{"compound": "ZrCu4Si2", "space_group": "P42/mnm", "method": "r2SCAN meta-GGA", "phonon-limited resistivity at 300 K along the most conductive direction (r2SCAN) [uOhm cm]": 20.50, "ratio of the largest to the smallest principal resistivity calculated with r2SCAN": 1.06, "phonon-limited resistivity at 77 K from the Ziman formula (r2SCAN) [uOhm cm]": 2.79, "temperature coefficient of resistivity (TCR) due to electron-phonon scattering at 300 K, calculated with r2SCAN [% per K]": 0.381, "Drude mean free time of electrons at 300 K from the r2SCAN functional [fs]": 14.3, "r2SCAN plasma frequency [eV]": 4.02}
{"compound": "CN2Ti3", "space_group": "No. 164", "method": "r2SCAN meta-GGA", "volumetric mass density [g/cm3]": 5.24, "energy relative to competing phases [meV/atom]": 11, "cohesive energy [eV per atom]": 6.85, "N(E_F) [per eV per atom]": 0.36}
{"compound": "MoCu4Si3", "space_group": "P4/mmm", "method": "r2SCAN meta-GGA", "magnetic moment [μ_B/atom]": 0.00}
{"compound": "Zr5Ni4Al", "space_group": "P4/m", "system": "(100) surface, no spin", "method": "r2SCAN meta-GGA", "workfunction [eV]": 3.93}